r²SCAN predicts that a dilute S solute in Au (Fm-3m) (remark: it replaces Au) has an enthalpy of dissolution of the solute from its elemental form of 1.39 eV, an enthalpy of solution at saturation of 1.73 eV, a ΔV of 0.8 Å³ per solute atom and a strongest solute–vacancy binding energy among neighboring sites of 0.50 eV.

r²SCAN predicts that a dilute Ba solute in hexagonal Mn3Sn (P63/mmc) (remark: it replaces Mn; with a chemical potential of 0.0 eV for the replaced atom) has an enthalpy of dissolution of the solute from its elemental form of 2.84 eV.

r²SCAN gives a single niobium impurity atom in τ4-Al3FeSi2 (Pbcn) (remark: it replaces Al; with a chemical potential of -0.04 eV for the replaced atom) an enthalpy of dissolution of the solute from its elemental form of 0.17 eV.

r²SCAN gives a single silicon impurity atom in orthorhombic GaZrPt2 (Cmcm) (remark: it replaces Ga; with a chemical potential of -0.72 eV for the replaced atom) an enthalpy of dissolution of the solute from its elemental form of -1.02 eV.

r²SCAN predicts that a dilute Al solute in CoRu3 (P-6m2) (remark: it replaces Co; with a chemical potential of 0.0 eV for the replaced atom) has an enthalpy of dissolution of the solute from its elemental form of -1.22 eV.

r²SCAN gives a single silicon impurity atom in orthorhombic Fe2WP12 (Pbcn) (remark: it replaces Fe; with a chemical potential of -1.81 eV for the replaced atom) an enthalpy of dissolution of the solute from its elemental form of -0.03 eV.

r²SCAN predicts that a dilute Ge solute in IrO2 (P42/mnm) (remark: it replaces Ir; with a chemical potential of -0.65 eV for the replaced atom) has an enthalpy of dissolution of the solute from its elemental form of -2.80 eV.

r²SCAN predicts that a dilute Ga solute in NbSiAs (P4/nmm) (remark: it replaces Si; with a chemical potential of -0.35 eV for the replaced atom) has an enthalpy of dissolution of the solute from its elemental form of -0.04 eV.

r²SCAN gives a dilute Nb dopant on a Co site (Nb_Co) in orthorhombic Co2N (Pnnm) (remark: with a chemical potential of 0.0 eV for the replaced atom) an enthalpy of dissolution of the solute from its elemental form of -1.37 eV.

r²SCAN predicts that a dilute La dopant on a Ti site (La_Ti) in epsilon-Ti2N (P42/mnm) (remark: with a chemical potential of -0.37 eV for the replaced atom) has an enthalpy of dissolution of the solute from its elemental form of 3.93 eV.

r²SCAN gives a single chromium impurity atom in monoclinic Ni4B3 (remark: it replaces Ni; with a chemical potential of -0.48 eV for the replaced atom) an enthalpy of dissolution of the solute from its elemental form of -0.05 eV.

r²SCAN predicts that a single aluminum impurity atom in tetragonal Pd2Fe (I4/mmm) (remark: it replaces Fe; with a chemical potential of -0.19 eV for the replaced atom) has an enthalpy of dissolution of the solute from its elemental form of -2.01 eV.

r²SCAN predicts that a dilute Cu solute in Ti4CN3 (Pm-3m) (remark: it replaces Ti; with a chemical potential of -2.13 eV for the replaced atom) has an enthalpy of dissolution of the solute from its elemental form of 2.48 eV.

r²SCAN gives a single antimony impurity atom in rhombohedral Rh3ScSi7 (R-3c) (remark: it replaces Sc; with a chemical potential of -2.08 eV for the replaced atom) an enthalpy of dissolution of the solute from its elemental form of 1.87 eV.

r²SCAN gives a single gallium impurity atom in hexagonal MnScGe (P-62m) (remark: it replaces Ge; with a chemical potential of -1.44 eV for the replaced atom) an enthalpy of dissolution of the solute from its elemental form of -1.14 eV.

r²SCAN predicts that a single aluminum impurity atom in omega-Zr (remark: it replaces Zr) has an enthalpy of dissolution of the solute from its elemental form of -0.59 eV, an enthalpy of solution at saturation of 0.64 eV and a ΔV of -10.3 Å³ per solute atom.

r²SCAN predicts that a dilute Nb dopant on a Ta site (Nb_Ta) in tetragonal Ta4N5 (I4/m) (remark: with a chemical potential of -1.7 eV for the replaced atom) has an enthalpy of dissolution of the solute from its elemental form of -1.72 eV.

r²SCAN gives a dilute As solute in pyrite-type SiP2 (Pa-3) (remark: it replaces P; with a chemical potential of -0.07 eV for the replaced atom) an enthalpy of dissolution of the solute from its elemental form of 0.35 eV.

r²SCAN predicts that a dilute B dopant on a N site (B_N) in monoclinic Zr5MgN6 (C2/m) (remark: with a chemical potential of -2.79 eV for the replaced atom) has an enthalpy of dissolution of the solute from its elemental form of 0.25 eV.

r²SCAN gives a dilute Ru solute in Mn (I-43m) (remark: it replaces Mn) an enthalpy of dissolution of the solute from its elemental form of -0.93 eV, a ΔV of 0.6 Å³ per solute atom and a μ_solute of 0.1 μ_B.

r²SCAN+rVV10 gives a single indium impurity atom in rhombohedral PtTe (R-3m) (remark: it replaces Te; with a chemical potential of -0.73 eV for the replaced atom) an enthalpy of dissolution of the solute from its elemental form of -0.40 eV.

r²SCAN gives a single silver impurity atom in hexagonal SnCu3 (P63/mmc) (remark: it replaces Sn; with a chemical potential of 0.0 eV for the replaced atom) an enthalpy of dissolution of the solute from its elemental form of 0.24 eV.

r²SCAN predicts that a single magnesium impurity atom in gamma-Ga4Cu9 (remark: it replaces Ga; with a chemical potential of -0.27 eV for the replaced atom) has an enthalpy of dissolution of the solute from its elemental form of -0.20 eV.

r²SCAN+rVV10 predicts that a single hafnium impurity atom in tetragonal ScLaSb (I4/mmm) (remark: it replaces Sc; with a chemical potential of -0.1 eV for the replaced atom) has an enthalpy of dissolution of the solute from its elemental form of 0.65 eV.